{"compound": "NiZr2Te4", "space_group": "Cm", "method": "HSE", "theoretical energy band gap [eV]": 0.00}
{"compound": "Ba2CuZnFe2F14", "space_group": "C2/c", "method": "HSE", "theoretical energy band gap [eV]": 4.57}
{"compound": "Ba₂ScSe₅Zn", "space_group": "Cmc2₁, #36", "method": "HSE", "theoretical energy band gap [eV]": 0.00}
{"compound": "Tl₂B₄O₅(OH)₄·H₂O", "space_group": "P1̄, #2", "method": "r²SCAN", "theoretical energy band gap [eV]": 4.76}